Calculated properties

At the MACE-MPA-0+D3(BJ) (machine-learned potential) level, HfOHI [R-3m, rhombohedral] shows a ΔHf of -1.84 eV atom⁻¹.